DFT results

At the HSEsol level, HfCl4 [P2/c] shows a computed band gap of 5.12 eV.
According to HSE06@PBE, Li$_2$BaTa$_2$O$_7$ [I4/mmm, #139] has a computed band gap of 4.03 eV.
According to r²SCAN+rVV10, TiSi$_5$C$_6$ [P3m1, #156] has a computed band gap of 1.16 eV.
According to HSE06@PBE, AgBiO$_2$ [C2/c, #15] (with the lattice vectors of KBiO$_2$) has a computed band gap of 2.20 eV.